Simulation summary

Task: estimate the r2SCAN meta-GGA result for H4K2Pt (#136).
Answer: in-plane (ab) hole effective mass 18 m₀

Q: What does HSE06 hybrid DFT give for BiMn2SnO6 (P1)?
A: The largest absolute integrated magnetization in any Mn atomic sphere is 4.15 Bohr magnetons.